Calculations on Sr<sub>2</sub>TaTiO<sub>6</sub> [Fm-3m, No. 225] with r2SCAN yield a D(E<sub>F</sub>) of 0.213 states/eV per atom.

Calculations on WMoN2 [P3m1] (-4.5% biaxial strain in the (0001) plane) with PBEsol yield an average DOS within approximately ±0.2 eV of the Fermi level of 0.635 states/eV per atom, a strain energy of 72.61 meV atom⁻¹ and an average of the two in-plane principal stresses (tension taken as positive) of -23.92 GPa.

Calculations on ErPtCu<sub>4</sub> [F-43m, No. 216] with PET-OMat-S (machine-learned potential) yield a frequency of the lowest Γ-point optical mode (negative values denote imaginary frequencies) of 79.18 cm⁻¹.

Calculations on HfTi<sub>3</sub>O<sub>8</sub> [C222, No. 21] (biaxially strained by -3% in the (001) plane, cell otherwise fixed) with HSE06 yield a calculated minimum direct band gap of 3.785 eV.